Simulation summary

Within r2SCAN, orthorhombic ScFeGe in #58 is found to have a bulk modulus of 92 GPa.

Within r2SCAN, tetragonal Ba$_{4}$Mn$_{2}$ScSbO$_{10}$F in #109 is found to have a bulk modulus of 124 GPa.

Zr3Co2Ni2Sn3 in I-4m2 was studied in PBEsol, where its bulk modulus equals 146 GPa.

Within r2SCAN, monoclinic CrV$_{2}$O$_{7}$ in #15 is found to have a bulk modulus of 155 GPa.

Mn6Ga2Ge in C2/m was studied in r2SCAN, where its bulk modulus equals 80 GPa.

cubic Li$_{2}$PmTl in #225 was studied in r2SCAN+rVV10, where its bulk modulus equals 46 GPa.

Within r2SCAN, cubic Lu$_{3}$InO in #221 is found to have a bulk modulus of 94 GPa.

NiCoV2O7 in Cc was studied in r2SCAN+U, where its bulk modulus equals 83 GPa.